DFT results

Sc-site Hf (site 3 of 4) in monoclinic yttrium scandium indium nitride YSc4InN6 [Cm] (1 out of 8) was studied in PBEsol, where its substitutional energy equals -0.15 eV. A neutral Cl vacancy in rhombohedral Cu3TeS3Cl [R3m] (32-atom host supercell, chemical potentials taken from the elemental phases) was studied in PET-OMat-S (machine-learned potential), where its ΔE_f equals 1.85 eV. Within SevenNet-l3i5 (machine-learned potential), a neutral Na vacancy in cubic NaBaCeAsO6 [F-43m] (40-atom host supercell, chemical potentials taken from the elemental phases) is found to have a ΔE_f of 3.16 eV. Se-site As in rhombohedral NaLaOSe [R3m] (1 out of 13) was studied in r2SCAN, where its total magnetization of the cell equals 1 Bohr magnetons and its maximum local spin moment equals 0.396 Bohr magnetons. tetragonal yttrium indium nitride YInN2(110) [P4/mmm] (9.5 Å thick film) was studied in PBEsol, where its mean nearest-neighbour distance equals 2.312 Å, its distance between the top and bottom atomic planes of the slab equals 7.172 Å and its shortest interatomic distance d_min equals 2.276 Å. Within PBE, a two-dimensional structure of ordered GeTe0.5S0.5 is found to have an ionization potential (IP) of 4.32 eV. The (100) surface of Ga3As2P [I-4m2] (4.0 Å film) was studied in r2SCAN+rVV10, where its surface energy per unit area equals 0.73 J m⁻². Within LDA, a (100) slab of Ru-Ni compound RuNi (t_film ≈ 8 Å, surface ∥ parent {111}_cubic, outermost Ni → Co) is found to have a WF of 5.41 eV.